Computed values

crystal; space group; case; method; remark; result
Ti2MoN3; I4/mmm; at 4 GPa; PBEsol; -; "a-axis lattice constant 2.983 angstrom; c 12.65 angstrom; mass density 6.892 g cm⁻³; ⟨dNN⟩ 2.090 angstrom; smallest first-neighbour distance of nitrogen 2.085 angstrom; maximum first-shell N–neighbour separation r_max 2.150 angstrom"
CoNi3Si8; P4/mmm; +2% biaxial strain in the (001) plane; PET-OMAD-S (machine-learned potential); -; "E(ε) − E(0) 6.796 meV atom⁻¹; mean in-plane stress σ∥ (positive = tensile) 4.159 GPa"
InScN2; P3m1; at 6 GPa; PET-OMAD-S (machine-learned potential); -; volume per atom 14.2 Å^3/atom
rhombohedral LuPb2TaO6; No. 146; -; MS2; -; calculated lowest direct band-gap energy E_dir 1.780 eV
tetragonal ZrSiO4; No. 115; -; LAK; -; orientationally averaged effective hole mass (harmonic average) 1.821 m_0
rhombohedral InAlSe3; No. 167; -; SevenNet-l3i5 (machine-learned potential); -; E_form -0.51 eV atom⁻¹
SnHgTeSe; -; sheet, -1.5% uniaxial strain in its plane, at right angles to a shortest lattice vector; LDA; doubtful; work function Φ 4.93 eV
tetragonal La2NiZnSb4; No. 115; -; PBE; -; volume per atom 25.4 Å^3/atom
tetragonal LaAgBiSb; No. 129; -; PBEsol; -; near-Fermi-level density of states (DOS, window half-width ≈ 0.2 eV) 0.280 states/eV per atom
hexagonal LaPt5; No. 191; +0.8% uniaxial deformation along [1-100]; r2SCAN; doubtful; near-Fermi-level density of states (DOS, window half-width ≈ 0.2 eV) 0.696 states/eV per atom
tetragonal Cu2NCl; No. 77; -; PBE; -; net spin moment 0.20 μB per atom
tetragonal La2ScAlO6; No. 87; fixed Lu2ScAlO6 cell; r2SCAN; -; orientationally averaged effective hole mass (harmonic average) 0.977 m_0